First-principles data

At the r2SCAN+rVV10 with HSE06 band edges level, the MoSe2(0001)/K2SiF6(111) interface shows a valence offset (film less substrate) of 4.50 eV and a conduction offset (film less substrate) of -4.31 eV.